With PBEsol+SOC, we obtain for ScNbFe4 (space group F-43m) a D(E) averaged from about 0.2 eV below to about 0.2 eV above E_F of 0.886 states/eV per atom, a maximum spin magnetic moment on a single atom of 1.826 μ_B and a maximum absolute local orbital moment of 0.048 μ_B.
With PBEsol, we obtain for Al5Ni4Rh (space group #123) a D(E) averaged from about 0.2 eV below to about 0.2 eV above E_F of 0.386 states/eV per atom, a polycrystalline shear modulus in the Voigt-Reuss-Hill approximation of 88.34 GPa, a VRH Young's modulus of 227.9 GPa, an elastic tensor component C11 of 258.6 GPa, an elastic tensor component C12 of 136.5 GPa and an elastic tensor component C13 of 150.7 GPa.
With LDA (VWN), we obtain for CoNi2Pt2 (space group #107) a D(E) averaged from about 0.2 eV below to about 0.2 eV above E_F of 1.412 states/eV per atom, a spin polarization P close to the Fermi level of -52.28 % and a maximum spin magnetic moment on a single atom of 1.808 μ_B.
Calculations on HfNb2N (space group P4/nmm) with optB88-vdW yield a D(E) averaged from about 0.2 eV below to about 0.2 eV above E_F of 0.830 states/eV per atom.
Calculations on MgVCl6 (space group R-3) (on the lattice of MgCrCl6) with PBEsol+U yield a D(E) averaged from about 0.2 eV below to about 0.2 eV above E_F of 0.483 states/eV per atom, a spin polarization P close to the Fermi level of 99.99 % and a maximum spin magnetic moment on a single atom of 1.304 μ_B.
With BEEF-vdW, we obtain for AgNb2 (space group #140) (on the lattice of Nb2Pd) (remark: doubtful: the average over energy may be far from the value at the Fermi level itself, and can even change the other way) a D(E) averaged from about 0.2 eV below to about 0.2 eV above E_F of 1.212 states/eV per atom.
With AM05, we obtain for AlCu (space group #131) (remark: doubtful) a D(E) averaged from about 0.2 eV below to about 0.2 eV above E_F of 0.254 states/eV per atom.
With MVS, we obtain for Ca2CrO4 (space group #139) a D(E) averaged from about 0.2 eV below to about 0.2 eV above E_F of 0.346 states/eV per atom, a spin polarization P close to the Fermi level of 100 % and a maximum spin magnetic moment on a single atom of 1.967 μ_B.